| Compound | Case | Functional | Remark | Result |
|---|---|---|---|---|
| wurtzite GaN with Zn on 8.33% of the cation sites and Hf on 8.33% of the cation sites | (0001) film at -2% biaxial strain, one quasi-random Ga40Zn4Hf4N48 cell | DFT (r2SCAN) | not checked against measurements | c-axis longitudinal acoustic velocity with piezoelectric stiffening 7.51 km/s |
| substitutionally doped 2H-MoSe₂ (P63/mmc, V on Mo, site fraction 12.5%, N_V = 2.0×10²¹ cm⁻³) | layered crystal in bulk form, ordered neutral dopants, lattice vectors from the r2SCAN+rVV10-relaxed undoped crystal | r2SCAN+rVV10 | not checked against measurements; rough, as the carriers share unlike valleys | mean lattice strain Δa/a on cell relaxation -0.223 %; c-axis lattice strain upon cell relaxation -1.072 %; in-plane lattice strain (⊥ c) on relaxing the cell 0.202 %; relative change in lattice parameter per unit dopant concentration -1.10 Å3; computed band gap change due to dopant-induced lattice strain alone -0.057 eV |
| InGaZnO₄ (amorphous, quench rate = 270 K/ps) | O atom (bonded to 2 In and 2 Ga; 2.53 Å from the defect) at an O vacancy holding one H (charge -1; as H on metal; the missing O was bonded to 1 In, 1 Ga and 2 Zn; nearest metals Zn at 1.7 Å, Zn at 1.8 Å, Ga at 1.8 Å, In at 2.6 Å and Zn at 3.3 Å) | DFT (r2SCAN) | not checked against measurements; a learned potential made the glass; it may ionize in a larger cell; metals trap two of the electrons, and in HSE06 such forms are almost never as stable as charge +1; without the cell's charged background, about 0.2 eV higher per unit of positive charge; with the core hole its sign may differ | initial-state O 1s binding energy relative to the average for oxygen in the defect-free film 0.20 eV; defect-induced initial-state shift in the O 1s binding energy of the same atom -0.36 eV |
| amorphous Ga2O3 | O atom (bonded to 3 Ga; 3.89 Å from the defect) at an O vacancy (charge 0; the missing O was bonded to 2 Ga; nearest metals Ga at 1.3 Å, Ga at 1.6 Å, Ga at 3.0 Å, Ga at 3.5 Å and Ga at 3.7 Å) | HSE06 on r2SCAN geometries | such values missed their lab check; a learned potential made the glass; includes a lasting rearrangement of the glass | NQCC C_Q for ¹⁷O 5.36 MHz |
| bare (111)-oriented copper surface | N atom (bonded to C and N, and to Cu of the surface) of intact adsorbed 1,2,4-triazole, adsorption density 1.14 nm⁻² | PBEsol ΔSCF on r2SCAN+rVV10 geometries | not checked against measurements | core-level N 1s binding-energy shift (relative to N bonded to C and N in gaseous triazole, after adding the adsorbate-free surface's work function) -0.66 eV |
| W(C6H6)2 adsorbed on Si-terminated tetragonal WSi2(112) | - | r2SCAN+rVV10//rev-vdW-DF2 | the same calculation in rev-vdW-DF2 missed its lab check | ΔE_ads (negative for stable adsorption) -1.42 eV; formation energy referenced to solid W and gas-phase CH₄ and H₂ 15.73 eV |
| gas-phase reaction Cr(CO)5(PEt3) → Cr(CO)4(PEt3) + CO | - | PBE0-D3(BJ) | - | d_reactant(Cr-C), leaving ligand 1.873 Å; Σ(Wiberg-Mayer bond orders) to the leaving ligand 0.81; k_rel (relaxed force constant) of the bond undergoing dissociation 260 N/m; Bader charge of the leaving ligand in the reactant -0.27 e; vertical electronic dissociation energy (unrelaxed fragments) 213 kJ/mol |
| clean Si(001)-2×1, with its top layer of Ge | reaction Pb (adatom) + Ge (top layer) → Pb (top layer) + Ge (adatom) (an adatom's exchange into the top layer), 2.36 nm² cell | r2SCAN+rVV10 | not checked against measurements | reaction energy 0.76 eV; reaction energy to the product at the most stable site found 0.35 eV |
| reaction Ru(cymene)(tmm)* → Ru(cyclo[C(CH(CH3)2)CHCHC(CH2)CHCH])(tmm)* + H* on Ru(0001) | cymene: p-cymene, tmm: trimethylenemethane | harmonic transition-state theory on r2SCAN+rVV10//rev-vdW-DF2 | the same calculation in rev-vdW-DF2 missed its lab check on barriers | log10(k1/s⁻¹), forward step, T = 200 °C 10.6; log10(k1/s⁻¹), forward step, T = 300 °C 11.0; log10(k1/s⁻¹), forward step, T = 400 °C 11.4; log10 of the reverse reaction rate per site in s⁻¹ at unit coverages and 300 °C -22.0; log10 of the probability of reaction per surface impingement from the gas at 300 °C 0.0 |
| gas-phase reaction Al(C2H5)2(hfac) → Al(CF2C(O)CHC(CF3)O)(C2H5) + CH3CH2F | hfac: hexafluoroacetylacetonate | CCSD(T)//PBE0-D3(BJ) | not checked against measurements | ΔrH(298 K) 102.1 kJ/mol |
| oxidation of the Si–H bond in the SiGe cluster model Si(GeH₃)F₂–H by H₂O₂ in aqueous solution | microsolvated by 3 additional H2O, c(etchant) = 1 mol/L, oxidation in multiple steps | r2SCAN-D4/SMD//B3LYP-D4 | this method missed its lab check | Gibbs free energy barrier at 25 °C (largest rise from the reactants or any preceding minimum) 31.8 kJ/mol; log10 of the per-bond transition state theory rate in s⁻¹ at 25 °C in 1 M etchant 7.2 |
| non-polar orthorhombic (Pbcn) HfO2 with Sc on 3.12% of the cation sites and F on 1.56% of the anion sites | stress-free, one quasi-random Hf31ScO63F cell | r2SCAN+rVV10 | - | CN_eff(Sc) 5.9; mean bond length of scandium atoms 2.092 Å; CN_eff(Hf) 5.8; mean bond length of hafnium atoms 2.080 Å; CN_eff(O) 2.9; mean bond length of oxygen atoms 2.079 Å |
| gas-phase reaction SbH2(SiH3) → SbH + SiH4 | - | r2SCAN-D4//PBE0-D3(BJ) | not checked against measurements | ΔH_rxn at 298 K 119.6 kJ/mol |
| aqueous conversion of [Ru(NH3)(H2O)5]⁴⁺ (octahedral, triplet) to [Ru(NH3)(H2O)6]⁴⁺ (capped octahedral, singlet) | stoichiometry completed with H₂O(l) | r2SCAN-D4/SMD//B3LYP-D4 with no outer waters | not checked against measurements | standard Gibbs energy change (ΔG°, 25 °C) 51.7 kJ/mol |
| reaction Ni(acac)* + H* → Ni* + Hacac* on Si-terminated NiSi2(111) | Hacac: acetylacetone (enol), acac: acetylacetonate | harmonic transition-state theory on optB88-vdW//rev-vdW-DF2 | the same calculation in rev-vdW-DF2 missed its lab check on barriers; the barrier may be far too high, as the path may not begin at the reactant's lowest pose; only an estimate, as no saddle converged | log₁₀(k1/s⁻¹), forward step, per site with θ = 1 for each adsorbed reactant, T = 200 °C -2.6; log₁₀(k1/s⁻¹), forward step, per site with θ = 1 for each adsorbed reactant, T = 300 °C 0.5; log₁₀(k1/s⁻¹), forward step, per site with θ = 1 for each adsorbed reactant, T = 400 °C 2.6; log10 of the reverse reaction rate per site in s⁻¹ at unit coverages and 300 °C 5.3 |
| non-crystalline SiO₂ layer over a non-crystalline InGaZnO₄ underlayer | Zn atom (bonded to 4 O at 1.94 to 2.05 Å; 0.1 Å into the amorphous InGaZnO4 from the interface) in a stack | hybrid DFT (HSE06) | one small model of the interface | IAO-derived net atomic charge q(Zn) in the ground state 1.53 e |
| fcc Au Σ17 [11̄0](334) symmetric tilt GB | - | RPBE | not checked against measurements; a lower structure may exist; the work of separation may be too high; may depend on the cell's size | work of separation, W_sep 0.90 J m-2 |
| gaseous Ge(NCO)4 | name: tetrakis(isocyanato)germane | ωB97M-V//ωB97X-D3(BJ) | - | rms radius of the added electron's orbital at the anion equilibrium geometry 2.2 Å |
| dissociative attachment process e + TiH₂Cl₂ → H + TiHCl₂⁻ in the gas phase | - | CCSD(T)//ωB97X-D3(BJ) | not checked against measurements; some of this molecule's thresholds have a large triples correction | 0 K thermochemical limit for the reaction 0.61 eV |
| a Ge dangling bond (backed by two Ge and one O) with P in place of the Ge near the interface of Al2O3 on Ge(001) | 0.8 Å into the Ge from interface 1, the upper (001) face of Ge against Al2O3 | hybrid DFT (HSE06) | one site in one model; one charge is only metastable; this method missed its lab check | thermodynamic transition level ε(0/-1) relative to the Ge valence band maximum 1.07 eV; thermodynamic transition level ε(0/-2) relative to the Ge valence band maximum 0.73 eV |
| the aqueous cleavage of the Si-H bond of Si(SiH3)(OH)2-H (a cluster model of silicon) by OH⁻ | 3 further explicit waters, etchant at 1 mol/L, associative path | ωB97M-V/C-PCM//B3LYP-D4 | this method missed its lab check; the change with temperature is unreliable | log10 of the per-bond transition state theory rate in s⁻¹ at 80 °C in 1 M etchant 7.0 |
| gas-phase reaction CdH2 → Cd + H2 | - | transition-state theory on ωB97M-V | not checked against measurements; spin-contaminated | log10 of the high-pressure-limit unimolecular rate constant k∞ in s⁻¹ at 200 °C -20.3; log10 of the high-pressure-limit unimolecular rate constant k∞ in s⁻¹ at 300 °C -14.2; log10 of the high-pressure-limit unimolecular rate constant k∞ in s⁻¹ at 400 °C -9.9 |
| gaseous ScI | name: scandium monoiodide | ωB97M-V//ωB97X-D3(BJ) | the singlet is spin-contaminated, so the true gap may differ much; a ground state's spin is unsure | singlet–triplet splitting ΔEST (singlet minus triplet, no ZPE) -0.03 eV |
| substitutional nitrogen impurity (N_O) in amorphous In-Ga-Zn-O of composition In:Ga:Zn = 3:1:2 | fourfold O site in the pristine host with Ga at 1.95 Å and In at 2.08, 2.19 and 2.27 Å, EF = EC, ½N₂ and ½O₂ as references | DFT (r2SCAN) | a learned potential made the glass; not checked against measurements, and a related check on crystals missed; a single hole may be bound too weakly; one site in one model | E_f (q = 0) 4.54 eV |
| ionizing electron–NiCl₂(C₂H₄) collision producing NiCl₂ + C₂H₄⁺ + 2e in the gas phase | - | PBE0-D3(BJ)//ωB97X-D3(BJ) | not checked against measurements | 0 K thermochemical limit for the reaction 10.83 eV |
| HBr* dissociation to Br* and H* on the Al-terminated Al₃Ti(110) surface | - | harmonic transition-state theory on r2SCAN+rVV10//rev-vdW-DF2 | the same calculation in rev-vdW-DF2 missed its lab check on barriers | log10(k1/s⁻¹), forward step, T = 200 °C 11.9; log10(k1/s⁻¹), forward step, T = 300 °C 12.0; log10(k1/s⁻¹), forward step, T = 400 °C 12.0; log10 of the reverse reaction rate per site in s⁻¹ at unit coverages and 300 °C -0.2; log10 of the probability of reaction per surface impingement from the gas at 300 °C -0.4 |
| [Mo(H₂O)₆]³⁺ dissolved in water | oct., spin mult. 4 | B3LYP-D4/C-PCM with no outer waters | - | max. harmonic vib. freq. 3784 cm^-1 |
| vapor-phase conversion of TiBr₄ and BH₃ into TiHBr₃ and BH₂Br by exchange of ligands | - | PW6B95-D3(BJ)//ωB97X-D3(BJ) | not checked against measurements | ΔrH(298 K) 87.0 kJ/mol |
| corundum (aluminum oxide) | Si_{O}, +4 charge state, Si relaxes to an interstitial-like position next to the vacated site | DFT (r2SCAN) | - | on-site force constant of Si along the softest direction 7.1 eV/Å²; Si self-force constant in the principal direction of intermediate stiffness 31.8 eV/Å²; on-site force constant of Si along the stiffest direction 38.0 eV/Å² |
| the gas-phase dissociation AlMe(NEtMe) → Al(NEtMe) + CH3 | - | r2SCAN-D4//ωB97X-D3(BJ) | not checked against measurements | bond dissociation energy at 0 K 1.76 eV |
| bare W(110) | surface W atom (bonded to 10 W, and to Cl of the adsorbate; level with the adsorbate-free surface's top heavy atom; one of 5 alike) beside the adsorbed product of the step MoO2Cl* → MoO2* + Cl* (earlier: MoO2Cl2 dissociates at its bond to Cl), coverage 0.88 per nm² | r2SCAN ΔSCF on r2SCAN+rVV10 geometries | its lab check passed, but had no case like this; the product may have lower forms | binding energy of the W 4f7/2 photoemission line (zero at the Fermi level, calibrated using one measured line) 31.16 eV; binding energy offset of the tungsten 4f7/2 photoemission peak from the substrate's own peak -0.24 eV; W 4f7/2 initial-state shift vs. the substrate line 0.00 eV; screening component of the substrate-referenced tungsten 4f7/2 binding-energy shift -0.24 eV |
| V_O–2H complex near the interface of a-Al₂O₃ on a-InGa₃Zn₂O₈ | 1.1 angstroms inside the InGa₃Zn₂O₈ (amorphous) from interface 1 | hybrid DFT (HSE06) | one site in one model; the glass itself may hold the carrier; the passivant doesn't stay bonded at the defect; includes a wider rearrangement of the stack; this method missed its lab check | thermodynamic transition level ε(+4/+2) relative to the valence band maximum of amorphous InGa₃Zn₂O₈ 2.39 eV |